Calculated properties

Zr3VCo2 (space group Fmm2)
functional: MACE-MPA-0 (machine-learned potential)
shear modulus (Hill average): 25.64 GPa
Young's modulus (Hill average): 71.63 GPa
highest zone-centre vibration of the computed cell: 202.7 cm⁻¹
Poisson's ratio (Hill average): 0.397
longitudinal speed of sound in a polycrystal: 4.579 km/s
transverse speed of sound in a polycrystal: 1.896 km/s